Computed values

Compound  System  Method  Remark  Initial-state O 1s binding energy relative to the average for oxygen in the defect-free film [eV]  O 1s BE shift (initial state only, same atom, defective minus pristine) [eV]
reduced-density amorphous InGaZnO4 (ρ = 5.53 g cm⁻³)  O atom (bonded to 1 In, 1 Ga and 1 Zn; 3.74 Å from the defect) at an O vacancy (charge +2; the missing O was bonded to 2 In, 1 Ga and 1 Zn; nearest metals Zn at 2.2 Å, In at 2.5 Å, In at 2.6 Å, Ga at 3.0 Å and Ga at 3.3 Å)  r²SCAN  not checked against measurements; a learned potential made the glass; includes a lasting rearrangement of the glass; without the cell's charged background, about 0.2 eV higher per unit of positive charge; with the core hole its sign may differ  -0.18  0.00